r2SCAN+rVV10 gives the etch step (*O)Si(CH3)3 + HF(g) + NH3(g) → (*O)SiF(CH3)2 + CH4(g) + NH3(g) (HF replacing CH3, with NH3 as the proton's relay) on α-cristobalite SiO2(101) surface with 2.4 trimethylsiloxy groups/nm² and 2.4 OH/nm² (1.63 nm² supercell) a Si-F separation at the saddle point (bond formed in the reaction) of 1.71 Å, a N-H separation at the saddle point (bond formed in the reaction) of 1.01 Å, a C-H separation at the saddle point (bond formed in the reaction) of 1.34 Å, a fluorine-hydrogen distance in the transition-state geometry, for the bond that breaks of 2.55 Å, a nitrogen-hydrogen distance in the transition-state geometry, for the bond that breaks of 1.38 Å and a silicon-carbon distance in the transition-state geometry, for the bond that breaks of 2.08 Å.

r2SCAN+rVV10 gives the etch step (*Si)2(*SiH)Si(OH) + HF(g) → (*Si)2SiF(OH) + *SiH2 (HF breaking the Si-Si dimer bond) on silicon (100)-(2×1) with a single hydrogen on each dimer atom (1.18 nm² supercell) a Si-F separation at the saddle point (bond formed in the reaction) of 2.11 Å, a Si-H separation at the saddle point (bond formed in the reaction) of 1.92 Å, a fluorine-hydrogen distance in the transition-state geometry, for the bond that breaks of 1.07 Å, a r‡(Si-Si), bond cleaved in the reaction of 3.06 Å and a lower limit of the imaginary vibrational frequency at the transition state of 449 cm-1.